| compound | system | method | remark | result |
|---|---|---|---|---|
| α-cristobalite SiO2(101) with 4.9 Cl per nm² | reaction Cl* + SiMe3(NMe2) → NMe2* + SiMe3Cl (SiMe3(NMe2) = (dimethylamino)trimethylsilane), 1.63 nm² cell | ωB97M-V//r2SCAN+rVV10 | r2SCAN+rVV10 missed its lab check on barriers | activation barrier from the adsorbed state 1.59 eV; transition-state energy referenced to the reactants at infinite separation 1.13 eV |
| Si(110) with H termination away from the reaction site | reaction I* + H* → HI(g) (recombinative desorption) at two top atoms that surface each other across a trough (Si-I and Si-H), 1.25 nm² surface cell | HSE06-D3(BJ)//r2SCAN+rVV10 | r2SCAN+rVV10 missed its lab check on barriers; no saddle was found | barrier height 3.32 eV |